An O atom (bonded to 1 In, 1 Ga and 2 Zn; 3.23 Å from the defect) at an O vacancy (charge +2; the missing O was bonded to 2 In and 2 Zn; nearest metals Zn at 2.0 Å, In at 2.2 Å, In at 2.5 Å, Zn at 2.6 Å and Ga at 3.1 Å) in non-crystalline InGaZnO4 was studied in HSE06 on r2SCAN geometries (remark: such values missed their lab check; a learned potential made the glass; includes a lasting rearrangement of the glass), where its C_Q (e²qQ/h) of ¹⁷O equals 2.70 MHz.